Simulation summary

According to r2SCAN, AgBrI5Na2Y (P1) (remark: doubtful: the cell and its end members may not have kept one structure) has a ΔE_mix vs. R3 Na2YAgI6 and R3 Na2YAgBr6 of -4.041 meV per atom.
According to PET-OMat-S (machine-learned potential), PtTiZn (P4mm) has a VRH shear modulus G of 65.01 GPa, a Hill-averaged Young's modulus of 168.2 GPa, a single-crystal elastic constant C11 of 218.6 GPa, a single-crystal elastic constant C12 of 94.23 GPa, a single-crystal elastic constant C13 of 102.6 GPa and a single-crystal elastic constant C33 of 187.0 GPa.
According to r2SCAN, Al4GeNi (P4/mmm) has a crystal density of 3.975 g/cc, a nearest-neighbor distance averaged over all atoms of 2.461 Å, a lattice constant a of 4.040 Å, a c of 6.122 Å and an average Ge-site bond length (8 nearest neighbors) of 2.657 Å.
According to PBEsol, MgTiZr2 (P4/mmm) has a compression modulus of 78 GPa.
At the HSE03 level, ZrGa2-type Al2Ti (remark: without LO-TO splitting) shows a top zone-centre optical mode of 354 cm^-1.
At the r2SCAN level, CaSb2Zr (R3m) shows a heat of formation of -0.9 eV/atom.
At the HSE06 level, Rh4SSc4Te3 (P-43m) shows a calculated electronic band gap of 0.6 eV.
According to HLE17, InB4P4Sb (I-4) (on the lattice of GaB4P4Sb) has a calculated lowest direct bandgap of 2.091 eV.